Computed values

1. In7Pd3 (Im-3m, no. 229), +2.4% uniaxial strain along [001]: PBEsol volume 21 Å³/atom
2. In2Sc2YN5 (C2/c, no. 15): r2SCAN volume 13 Å³/atom